ωB97M-V//ωB97X-D3(BJ) run on gaseous Zr(SH)3, name: tris(sulfanyl)zirconium finished: contribution of sulfur 3p atomic orbitals to the molecular orbital holding the excess electron in the rearranged anion = 82 %, contribution of zirconium 4d atomic orbitals to the molecular orbital holding the excess electron in the rearranged anion = 16 %, square root of the mean-square radius of the rearranged anion's excess-electron orbital = 1.5 angstrom